monoclinic ZrO2 (P21/c), (001) surface, 5.2 Å film
functional: rigid-ion Morse (force field)
surface energy: 2.2 J/m2
measured: ZrO2 (monoclinic, P21/c): mean surface energy = 1.9 J/m² (surface enthalpy, derived from calorimetric data)

SnPbSSe (R3m, rhombohedral), (11-20)-oriented surface, 10.5 Å thick
functional: rVV10
remark: doubtful: it includes the strain energy of another functional's geometry
surface energy: 0.5 J/m2

Fe (Fm-3m), (001) surface, 11.9 Å film
functional: PBEsol
remark: doubtful
surface energy: 3.8 J/m2
measured: Fe (δ, Im-3m): mean surface energy = 1.91 J/m² (at melting point, in argon, zero creep)

Be2YN2Br (P-6m2), (11-20) surface, 9.4 Å film
functional: PBE
remark: doubtful: the cells may differ in a second way, such as a distortion that only some of them made, so their differences needn't come from the stated change
surface energy: -1.0 J/m2